DFT results

Compound	Space group	Method	Remark	Energy relative to zinc blende [meV atom⁻¹]
CoN	P-6m2	rSCAN	doubtful: it includes the strain energy of another functional's geometry	463.5
NiAs-type magnesium sulfide	-	DFT (LDA)	-	-58.92